Simulation summary

When Hf2ZrMoO (P4/mmm) is calculated with DFT (r2SCAN), the net magnetization is 0.00 μ_B/atom.
We ran DFT (r2SCAN) on a (331)-oriented NiTiSi surface (F4̄3m, cubic) (spin-paired calculation) (remark: may be polar) and found that its surface energy is 2.59 J/m².
We ran r²SCAN+rVV10 on BeCd₄Te₅ (I4̄, tetragonal) and found that its r2SCAN Boltzmann-transport lattice thermal conductivity κ_l along the best-conducting direction at room temperature is 3.84 W/(m K).
We ran DFT (r2SCAN) on CuTaSi (P4/nmm, tetragonal) and found that its net magnetization is 0.00 μ_B/atom.
When carborundum (P3̄m1, trigonal) (temperature: 900, bands: hse06, carriers: holes, doping: 19) is calculated with AMSET without the carriers' screening of phonons (r²SCAN's bands fitted to HSE06's, with spin-orbit coupling), the thermoelectric power from AMSET for 10¹⁹ holes/cm³ at 900 K is 440 uV/K, the AMSET-calculated p-type power factor maximized over carrier concentration at 900 K is 12.3 μW/(cm K²), the p-type PF_max (AMSET, best axis, 900 K) is 18.2 μW/(cm K²), the thermoelectric power factor (PF) anisotropy ratio, best/worst axis, with hole doping optimized for the best axis (AMSET, T = 900 K) is 27.7 and the figure of merit zT at 900 K and optimal hole doping, using an assumed value of κ_l is 0.78.
When Ta₂CaSi₄O₁₄ (Pc, monoclinic) is calculated with a learned potential, harmonic, on a structure that the potential relaxed and DFT didn't, the lowest Γ-point optical phonon frequency from a machine-learned potential (negative if imaginary) is 58 cm⁻¹, the ω_max(Γ) (MLIP, no LO-TO splitting) is 1225 cm⁻¹, the MLIP-predicted frequency of the softest cell-doubling mode (negative for an unstable mode) is -3 cm⁻¹ and the phonon ω_max (MLIP) is 1290 cm⁻¹.
When a (105)-oriented Rh₂SrSi₂ surface (I4/mmm, tetragonal) is calculated with DFT (r2SCAN), the vacuum work function is 2.98 eV.
We ran phonons alone in r²SCAN, at 300 K on AlCu₄Si (Amm2, orthorhombic) (spin-orbit: if heavy) and found that its phonon-limited electrical resistivity at room temperature (r2SCAN, including any spin-orbit correction) is 6.31 uOhm cm and its conduction-electron mean free path at room temperature calculated with r2SCAN plus any correction for spin-orbit interaction is 25.7 nm.
We ran r²SCAN with the gap of HSE06, with independent particles on AuPtSc₂SiSb (R3m, rhombohedral) and found that its film extinction coefficient at 365 nm is 2.76 and its film n at 365 nm is 3.21.
We ran DFT (r2SCAN) on BeRuGe (P4/nmm, tetragonal) and found that its density is 8.14 g/cm³, its E_coh per atom is 4.82 eV atom⁻¹ and its electronic density of states at the Fermi level N(E_F) is 0.075 per eV per atom.
When GeNbTe (P4/nmm, tetragonal) (spin-orbit: if heavy) is calculated with Eliashberg theory (on r²SCAN's linear response, with PBEsol's spin-orbit correction), the superconducting T_c within the isotropic approximation to Eliashberg theory is 0.0 K, the anisotropic Eliashberg Tc with the r2SCAN functional (incl. SOC correction, if any) is 0.0 K, the dimensionless e-ph coupling constant is 0.23, the ω_log (r2SCAN, with any SOC correction) is 15.7 meV, the linear specific heat coefficient γ_el (r2SCAN, incl. any SOC correction) is 4.07 mJ/(mol K²) and the λ⟨ω²⟩ (r2SCAN, with any SOC correction) is 82 meV².
When Pr2ZnNiO6 (P21/c) (element: Ni) is calculated with r²SCAN, harmonic, the RMS displacement of Ni along one axis at 298 K (r2SCAN) is 0.054 Å.
We ran r²SCAN+rVV10 on a (112̄0)-oriented Ba₃P surface (P6₃/mcm, hexagonal) and found that its vacuum work function is 2.46 eV.
We ran the Boltzmann equation for a metal (r²SCAN, scaled by Ziman's formula, with PBEsol's spin-orbit correction) on Th₂YH₆ (I4/mmm, tetragonal) (spin-orbit: if heavy) and found that its ρ_ph(77 K) from Ziman's formula (r2SCAN, with any SOC correction) is 1.95 uOhm cm.
In the lab, V2O5 (Pmmn) shows a thermal conductivity of 4.4 W/(m K) (298 K). When ζ-vanadia (temperature: 300) is calculated with Boltzmann equation in PET-MAD, on a structure that the potential relaxed and DFT didn't, the wave-like tunneling fraction of κ_L at room temperature from the Boltzmann transport equation with a machine learning potential is 13.74 %, the proportion of heat-carrying phonon scattering due to 4-phonon interactions at room temperature (Peierls-Boltzmann equation, machine-learning force field) is 13.0 %, the Λ_50 at room temperature (phonon BTE, MLIP) is 14.1 nm, the BTE-calculated a-axis lattice thermal conductivity κ_L at room temperature using a machine learning potential (MLP) is 2.07 W/(m K), the lattice thermal conductivity κ_b at room temperature from BTE calculations with an ML potential is 6.66 W/(m K) and the c-axis lattice thermal conductivity at room temperature from the Boltzmann transport equation with a machine-learned potential is 2.82 W/(m K).
When AlTa₂Ti₂C₃ MAX phase is calculated with DFT (r2SCAN), the formation energy is -0.79 eV atom⁻¹.
We ran r²SCAN+rVV10 on NOF₆B (C2, monoclinic) and found that its bulk modulus is 19 GPa.
We ran DFT (r2SCAN) on CuGeSi3As3 (R3m) and found that its formation energy is -0.01 eV atom⁻¹.
When zinc chromate(VI) (Cmcm, orthorhombic) is calculated with DFT (r2SCAN), the formation energy is -1.77 eV atom⁻¹.
We ran DFT (r2SCAN) on a (110)-oriented Ti₂CaO₄ surface (Cmcm, orthorhombic) and found that its surface energy is 1.37 J/m².
When GaZn₃Cu₄ (Im3̄m, cubic) is calculated with DFT (r2SCAN), the net magnetization is 0.00 μ_B/atom.
When a (103)-oriented CuNb₂Hf surface (P4/nmm, tetragonal) is calculated with DFT (r2SCAN), the vacuum work function is 4.51 eV.
When a (101)-oriented tetragonal sodium tetrathiophosphate surface is calculated with r²SCAN+rVV10, the E_vac − E_VBM is 4.48 eV.
We ran vdW-DF3-opt2 on InBa₄O (Cmcm, orthorhombic) and found that its calculated bandgap is 0.00 eV.